DFT results

Within GGA-PBE, Zn4Cd2S3Te2Se [Cm, #8] is found to have a cell volume per atom of 25.6 Å³ per atom.